We ran r2SCAN on tetragonal Fe5 Mn1 Ti1 V1 (P4/mmm, no. 123) and found that its largest atomic moment is 2.92 μB, its magnetisation is 1.27 T and its size of the spin polarisation at Fermi level is 47 %. We ran r2SCAN on monoclinic Cs3 Ga1 O1 S2 (P2_1/c, no. 14) and found that its net moment is 0.0 μB per atom. We ran r2SCAN+rVV10 on NbV2Se6 (P-31m) (remark: the magnetic order is undecided) and found that its largest atomic moment is 1.49 μB, its magnetisation is 0.19 T and its size of the spin polarisation at Fermi level is 81 %. We ran r2SCAN on a (120) slab of orthorhombic Ge2 La3 N11 Si2 Ti2 (Pba2, no. 32) (remark: may be polar) and found that its surface energy is 1.7 J/m². We ran r2SCAN on rhombohedral Mg3 N16 Zr12 (R-3m, no. 166) and found that its width of the clear window above the lowest plasmon is 0.13 eV, its width of the hyperbolic range of photon energy is 0.00 eV, its chroma C* is 5, its lightness L* is 40, its redness a* is -1 and its yellowness b* is -5. We ran r2SCAN on Sc5TiB8O2 (P2/m) and found that its calculated band gap is 0.0 eV. When monoclinic As1 Cd4 P3 Sb4 (C2, no. 5) is calculated with r2SCAN, the volume is 30 Å³ per atom. When Ta3Zn3N (Fd-3m) is calculated with r2SCAN, the ratio of the second-greatest to the greatest of the three principal plasma energies is 1, the share of sunlight that a flat surface absorbs is 46 %, the transmittance of daylight through a film 200 nm thick is 0.00 %, the plasmonic quality −ε1/ε2 at 555 nm is 0.00, the reflectance at 555 nm is 46 % and the contrast of the reflectance between polarisations at 555 nm is 0 points. When rhombohedral Mo2 P5 Si2 (R3m, no. 160) (spin-orbit: if heavy) is calculated with linear response in r2SCAN, the electron-phonon coupling λ is 0.18. We ran a fit to the RPA's screening (on r2SCAN's bands) on hexagonal Cd1 Pr1 Rb1 S3 (P6_3mc, no. 186) and found that its inverse range of the screening is 1.20 Å⁻¹. We ran r2SCAN, for the best-conducting or the mean polarisation on monoclinic Cu1 Li3 S8 (C2/m, no. 12) and found that its energy of the lowest plasmon for the best-conducting or the mean polarisation is 2.97 eV. We ran r2SCAN on a (013) slab of orthorhombic B2 Co3 Ni1 (Pma2, no. 28) and found that its surface energy is 2.8 J/m².